CdHPO₃ (cadmium phosphite) (R-3, no. 148) by r2SCAN => V_zz(Cd) -5.43 ×10²¹ V/m², asymmetry parameter of the electric field gradient at Cd 0.68, V_zz(H) 1.73 ×10²¹ V/m², asymmetry parameter of the electric field gradient at H 0.01, H quadrupolar coupling magnitude 0.119 MHz, highest nuclear quadrupole resonance frequency of hydrogen 0.090 MHz